ZnUO$_{4}$ (#14), (11$\bar{1}$) slab / DFT (r2SCAN) / ionization potential (IP) 6.7 eV
Hf$_{4}$PdAu (#65) / DFT (r2SCAN) / mean energy for a set of vacant lattice sites 2.04 eV
KNaAg$_{2}$Zn$_{2}$Si$_{2}$O$_{8}$ (#1), (10$\bar{1}$) slab / DFT (r2SCAN) (remark: may be polar) / specific surface energy 0.8 J m⁻²
Pt$_{17}$Te$_{31}$ (#156) / r2SCAN+rVV10 / mass per unit volume 10.32 g cm⁻³ / ΔE vs. competing phases 22 meV atom⁻¹ / cohesive energy (E$_{coh}$) 4.19 eV atom⁻¹ / N(E$_{F}$) 0.34 per eV per atom
ZnPtV$_{2}$O$_{8}$ (#12), (001) slab, on: cation / r2SCAN+U / H$_{2}$O adsorption energy at a metal or metalloid cation site -1.77 eV / NH$_{3}$ adsorption energy at a metal or metalloid cation site -2.16 eV / adsorption energy difference (H$_{2}$O minus NH$_{3}$) at a metal or metalloid cation site 0.39 eV
AlCr$_{2}$VO$_{6}$ (#146), (01$\bar{1}$2) slab / DFT (r2SCAN) / specific surface energy 1.6 J m⁻²
BeScAlO4 (Pnma) / DFT-PBEsol / shear modulus G 108 GPa / modulus of elasticity 276 GPa
Cd3Sb2O6 (P-1), (01-1) surface / DFT (r2SCAN) / specific surface energy 0.3 J m⁻²
KInGe$_{4}$Se$_{6}$S$_{4}$ (#82) / derived from HSE06, and from the study of doping limits (r2SCAN+rVV10, against HSE06's band edges) / energy span from the hole-doping limit to the electron-doping limit 0.54 eV
Ta$_{2}$NbC$_{2}$Sb (#194) / DFT (r2SCAN) / net magnetic moment μ 0.0 μB/atom
Na$_{4}$CuSc$_{2}$In$_{3}$ZrS$_{12}$ (#11) / r2SCAN+rVV10 / mass per unit volume 3.77 g cm⁻³ / ΔE vs. competing phases 23 meV atom⁻¹ / cohesive energy (E$_{coh}$) 4.38 eV atom⁻¹
Pm$_{29}$CdN$_{29}$S (#83) / DFT (r2SCAN) / mass per unit volume 7.87 g cm⁻³
Y$_{2}$Zr$_{5}$N$_{8}$ (#12) / DFT (r2SCAN) / heat of formation -1.8 eV atom⁻¹
CaMgS$_{2}$ (#166) / DFT (r2SCAN) / mass per unit volume 2.63 g cm⁻³ / ΔE vs. competing phases 28 meV atom⁻¹ / cohesive energy (E$_{coh}$) 4.47 eV atom⁻¹
V$_{18}$Si$_{18}$As$_{17}$Te (#35), (001) slab / DFT (r2SCAN) / specific surface energy 0.7 J m⁻²
Ca$_{3}$Lu$_{2}$Ge$_{5}$ (#57) / DFT (r2SCAN) / net magnetic moment μ 0.0 μB/atom
Lu$_{2}$Hf$_{2}$N (#164) / DFT (r2SCAN) (remark: the magnetic order is undecided) / largest local moment 0.21 Bohr magnetons / magnetization 0.12 T / spin polarization ratio at the Fermi energy (absolute value) 13 % / magnetic energy difference ΔE = E$_{other}$ − E$_{FM}$ (lowest-energy other order) 2 meV per magnetic atom
monticellite (CaMgSiO4) (Pnma), (010) surface / DFT (r2SCAN) / ionization potential (IP) 4.0 eV
W$_{3}$Mo (#63) / DFT (r2SCAN) / volume 16 A^3/atom
SrGa$_{2}$S$_{4}$ (#70), (010) slab / r2SCAN+rVV10 / specific surface energy 0.7 J m⁻²
KNi$_{4}$Sc$_{16}$Ge$_{4}$Te$_{16}$ (#10) / r2SCAN+rVV10 / elongation of the Wulff shape 1.01 / flatness of the minimum-surface-energy crystal shape 5.49 / area fraction of the dominant facet family in the Wulff shape 75 % / mean specific surface energy of the Wulff polyhedron 0.37 J m⁻² / formation energy at a particle size of 5 nm -1.129 eV atom⁻¹ / equilibrium morphology sphericity 0.58
GaRe$_{2}$O$_{6}$ (#162), (11$\bar{2}$2) slab / DFT (r2SCAN) / specific surface energy 0.8 J m⁻²
Y$_{2}$AuIn (#225), neutral indium vacancy (VIn), at the In-rich extreme / DFT (r2SCAN) / E$_{form}$ 1.6 eV
T′-Pr$_{2}$CuO$_{4}$ (#139) / hybrid DFT (HSE06) (remark: 4f levels left out) / calculated E$_{g}$ (direct) 2.69 eV
In$_{6}$AlAs$_{7}$ (#146) / r2SCAN+rVV10 / calculated electronic band gap 0.5 eV
BaSr$_{3}$Te$_{2}$Se$_{2}$ (#129) / HSEsol / calculated electronic band gap 2.0 eV
Sc5As2S (Pnma) / DFT (r2SCAN) / mass per unit volume 4.46 g cm⁻³ / ΔE vs. competing phases 8 meV atom⁻¹ / cohesive energy (E$_{coh}$) 4.96 eV atom⁻¹ / N(E$_{F}$) 0.62 per eV per atom
MgIn$_{2}$SnN$_{4}$ (#82) / r2SCAN+rVV10 / volume 15 A^3/atom
Mg$_{11}$ZnSe$_{12}$ (#156) / derived from HSE06, and from the study of doping limits (r2SCAN+rVV10, against HSE06's band edges) / energy span from the hole-doping limit to the electron-doping limit 1.50 eV
C40 TaSi2 (P6422), (0001) surface / DFT (r2SCAN) (remark: on (0001), with the saddle 0.46 eV below the gas) / dissociative adsorption barrier of gas-phase H$_{2}$ (r2SCAN) 0 eV
ReRu$_{2}$Ir (#63), (010) slab / DFT (r2SCAN) / work function 4.7 eV
olivine-type Ca$_{2}$GeS$_{4}$ / hybrid DFT (HSE06) / calculated electronic band gap 3.7 eV